First-principles data

compound	space group	theory	result
YCo₂Si₂	#129	r²SCAN	ρ 6.07 g/cm^3; formation energy with respect to competing phases 84 meV atom⁻¹; cohesive energy (E_coh) 5.26 eV per atom; electronic density of states at the Fermi level N(E_F) 0.75 per eV per atom
Ca₂TiNbO₆	#14	r2SCAN+rVV10	ρ 4.53 g/cm^3; formation energy with respect to competing phases 8 meV atom⁻¹; cohesive energy (E_coh) 6.66 eV per atom; electronic density of states at the Fermi level N(E_F) 0.26 per eV per atom
Ba2Mn3GaGeAs3	P1	r²SCAN	ρ 5.69 g/cm^3; formation energy with respect to competing phases 83 meV atom⁻¹; cohesive energy (E_coh) 3.69 eV per atom; electronic density of states at the Fermi level N(E_F) 0.07 per eV per atom
Mg₂OS	#59	r²SCAN	ρ 2.90 g/cm^3; formation energy with respect to competing phases 68 meV atom⁻¹; cohesive energy (E_coh) 4.56 eV per atom